Simulation summary

According to r2SCAN+rVV10, La₇SbSe₅ (Cmcm) has a volume of 30 Å³ per atom. According to r2SCAN, Pt₅ScSn₅Zr₄ (R3m) has a volume of 22 Å³ per atom. At the r2SCAN level, Al₁₃Mn₄Si₄ (F4̄3m) shows a volume of 15 Å³ per atom. According to r2SCAN, HfPd₂Sn (Pmmn) has a volume of 18 Å³ per atom.